Simulation summary

crystal & space group & case & theory & remark & ω_max(Γ) [cm^-1] \\
\hline
rhombohedral Mg₂SeTe & R3m & (0001) biaxial strain, ε = -2.4% & GGA-PBEsol & without LO-TO splitting & 307 \\
tetragonal CaRuSi₂ (calcium ruthenium silicide) & P4/mmm & - & GGA-PBEsol & without LO-TO splitting & 388 \\
orthorhombic Hf₃Se (hafnium selenide) & Cmcm & - & HSE & without LO-TO splitting & 208 \\
orthorhombic ScGaAlN₃ (scandium gallium aluminum nitride) & Imm2 & - & r²SCAN & without LO-TO splitting & 653 \\
GeCu2O4 & Fddd & -1% biaxial strain in the (110) plane & CHGNet 0.3.0 (machine-learned potential) & without LO-TO splitting & 690 \\
orthorhombic Ca₂BiSb₂ (calcium bismuth antimonide) & Immm & (100) biaxial strain, ε = +1.2% & GGA-PBEsol & without LO-TO splitting & 181 \\
orthorhombic TaB (tantalum boride) & Cmcm & (001) biaxial strain, ε = +0.8% & HSEsol & without LO-TO splitting & 634 \\
orthorhombic BaZrSe₃ (barium zirconium selenide) & Cmmm & fixed BaZrS₃ cell & r²SCAN & without LO-TO splitting & 297 \\
Ca2TiGeO6 & Fm-3m & - & GGA-PBEsol & without LO-TO splitting & 878 \\
trigonal Mg₂EuAs₂ (magnesium europium arsenide) & P3̄m1 & - & HSE & without LO-TO splitting & 270 \\
cubic Pb₂AlTaO₆ (lead aluminum tantalum oxide) & Fm3̄m & - & r²SCAN & without LO-TO splitting & 833 \\
orthorhombic Ge₄SSe₃ & Pmmm & - & GGA-PBEsol & without LO-TO splitting & 191 \\
monoclinic CdHg₂ZnS₄ (cadmium mercury zinc sulfide) & Cm & -1.5% strain along [100], no Poisson relaxation & PET-OMat-S (machine-learned potential) & without LO-TO splitting & 302 \\
rhombohedral Sr₃Ca₃SnS₈ (strontium calcium tin sulfide) & R3̄m & ε_[112̄0] = +3%, uniaxial & GGA-PBEsol & without LO-TO splitting & 265 \\
double perovskite Ba2ScTaO6 & Fm-3m & - & r²SCAN & without LO-TO splitting & 813 \\
orthorhombic HfSi₂GeO₈ & Cmm2 & under an applied pressure of 4.5 GPa & GGA-PBEsol & without LO-TO splitting & 905 \\
triclinic In₄S₂Te₃Se & P1 & (010) biaxial strain, ε = -1% & HSE & without LO-TO splitting & 342 \\
rhombohedral Al₅AsSb₄ & R3m & ε_[11̄00] = +1%, uniaxial & PET-OMat-S (machine-learned potential) & without LO-TO splitting & 347 \\
YSc5WO12 & P1 & -2% biaxial strain in the (001) plane & r²SCAN & without LO-TO splitting & 852 \\
InAl5PAs5 & Pmm2 & - & GGA-PBEsol & without LO-TO splitting & 406 \\
CsCaP & P4/nmm & +1% biaxial strain in the (001) plane & r²SCAN & without LO-TO splitting & 239 \\
CaNiAgSi2 & I-4m2 & on the lattice of CaNiCuSi2 & PET-OMat-S (machine-learned potential) & without LO-TO splitting & 478 \\
CaRuSn & P4/nmm & - & HSE12s & without LO-TO splitting & 236 \\
PbSi7C2Ge6 & Imm2 & +0.8% uniaxial strain along [001] & r²SCAN & without LO-TO splitting & 629 \\
monoclinic La₄NiPt₃Si₄ (lanthanum nickel platinum silicide) & C2 & under an applied pressure of 1.5 GPa & MACE-MPA-0 (machine-learned potential) & without LO-TO splitting & 304 \\
monoclinic Pb₂Mg₂SeSTe₂ & Pm & - & r²SCAN & without LO-TO splitting & 252 \\
cubic MgScCu₄ intermetallic & F4̄3m & - & r²SCAN & without LO-TO splitting & 300 \\
orthorhombic Hf₂ZrTiO₈ (hafnium zirconium titanium oxide) & Cmm2 & +2.4% equibiaxial strain in (001), other strain components zero & r²SCAN & without LO-TO splitting & 744 \\
monoclinic PtAg₂Cu₃ intermetallic & P2/m & - & SevenNet-l3i5 (machine-learned potential) & without LO-TO splitting & 224 \\
rhombohedral Ga₂PbBr₆ (gallium lead bromide) & R3 & - & LDA & without LO-TO splitting & 316 \\
cubic NaAg₃TiS₄ (sodium silver titanium sulfide) & P4̄3m & - & GGA-PBEsol & without LO-TO splitting & 389 \\
rhombohedral ZnHg₄Te₅ (zinc mercury telluride) & R3m & - & r²SCAN & without LO-TO splitting & 177 \\